First-principles data

At the DFT (PBE) level, CdZn₅O₆ in P3m1 (-1.5% equibiaxial strain in (0001)) shows an energy relative to the unstrained structure of 3.511 meV atom⁻¹ and an avg. in-plane stress (+ = tension) of -2.844 GPa.
At the PET-OMAD-S (machine-learned potential) level, hollandite RbRu₄O₈ (biaxially strained by +3.6% in the (001) plane, cell otherwise fixed) shows an energy relative to the unstrained structure of 24.79 meV atom⁻¹ and an avg. in-plane stress (+ = tension) of 8.972 GPa.
At the SevenNet-l3i5 (machine-learned potential) level, TaNbW₅Mo in R3m (+0.8% equibiaxial strain in (0001)) shows an energy relative to the unstrained structure of 2.122 meV atom⁻¹ and an avg. in-plane stress (+ = tension) of 2.576 GPa.
According to Stillinger-Weber (force field), HgZnSeTe in R3m (-3% biaxial strain in the (10-10) plane, other dimensions held) has an energy relative to the unstrained structure of 21.84 meV atom⁻¹ and an avg. in-plane stress (+ = tension) of -4.558 GPa.
According to vdW-DF2, ScAlN₂ in P3m1 (+2.4% axial strain in the [112̄0] direction) has an energy relative to the unstrained structure of 4.022 meV atom⁻¹ and a tension-positive uniaxial stress of 3.991 GPa.
At the DFT (PBEsol) level, GeSi₁₃ in R3m (biaxially strained by +3.6% in the (0001) plane, cell otherwise fixed) shows an energy relative to the unstrained structure of 35.01 meV atom⁻¹ and an avg. in-plane stress (+ = tension) of 7.143 GPa.
At the MEAM (force field) level, MnFeNi6 in P4/mmm (-2.4% biaxial strain in the (001) plane) shows an energy relative to the unstrained structure of 10.84 meV atom⁻¹ and an avg. in-plane stress (+ = tension) of -6.691 GPa.
At the MACE-MPA-0+D3(BJ) (machine-learned potential) level, LaGaO₃ in Imma (-1.5% axial strain in the [001] direction) shows an energy relative to the unstrained structure of 2.192 meV atom⁻¹ and a tension-positive uniaxial stress of -3.922 GPa.
At the PBE+D3(BJ) level, WMoS₄ in P6̄m2 (-1.5% equibiaxial strain in (0001)) shows an energy relative to the unstrained structure of 7.721 meV atom⁻¹ and an avg. in-plane stress (+ = tension) of -4.646 GPa.
At the Buckingham (force field) level, TiO₂-II (-1% axial strain in the [001] direction) shows an energy relative to the unstrained structure of 0.854 meV atom⁻¹ and a tension-positive uniaxial stress of -2.740 GPa.
According to DFT (PBEsol), Ga₄As₃Sb in R3m (-2.4% equibiaxial strain in (0001)) has an energy relative to the unstrained structure of 13.53 meV atom⁻¹ and an avg. in-plane stress (+ = tension) of -3.770 GPa.
At the DFT (PBE) level, SrHfO₃ in Imma (-3% equibiaxial strain in (001)) shows an energy relative to the unstrained structure of 24.45 meV atom⁻¹ and an avg. in-plane stress (+ = tension) of -9.534 GPa.
According to GFN1-xTB (tight binding), 413 MAX phase Ti₄AlN₃ (-1.5% axial strain in the [0001] direction) has an energy relative to the unstrained structure of 1.637 meV atom⁻¹ and a tension-positive uniaxial stress of -3.386 GPa.
According to PET-MAD-S 1.6+D3(BJ) (machine-learned potential), Sb₂SSeTe in R3m (-0.75% equibiaxial strain in (0001)) has an energy relative to the unstrained structure of 0.735 meV atom⁻¹ and an avg. in-plane stress (+ = tension) of -0.575 GPa.
At the PET-MAD-S 1.6 (machine-learned potential) level, SnSiGe2 in R3m (+1.6% uniaxial strain along [0001]) shows an energy relative to the unstrained structure of 2.111 meV atom⁻¹ and a tension-positive uniaxial stress of 1.688 GPa.
According to rigid-ion Morse (force field), ZrO2 in P42/nmc (+2% uniaxial strain along [100]) (remark: doubtful: this method may have relaxed the cell to another structure than the given one) has an energy relative to the unstrained structure of 4.521 meV atom⁻¹ and a tension-positive uniaxial stress of 6.472 GPa.